At the PBEsol level, grain-boundary diffusion of Mg along the (11-22)[1-100] symmetric tilt boundary of hcp Ru (remark: the same calculation in r2SCAN missed its lab check) shows a segregation energy relative to the most stable site in bulk Ru (negative = favourable) of -0.50 eV.